{"formula": "subsurface interstitial F under the Si-terminated hexagonal MoSi2(10-11) surface", "case": "most favorable subsurface site in the top 2.15 Å for the most weakly adsorbed atom at a coverage of 9.8 F atoms per nm² (7 per supercell), the rest left on the surface", "xc": "rev-vdW-DF2", "remark": "a whole plane shifted sideways, so it may depend on the slab's size", "largest F-induced displacement of a host atom (all F atoms in the cell combined) [Å]": 1.50, "substrate deformation energy per supercell caused by all its F atoms [eV]": 4.39}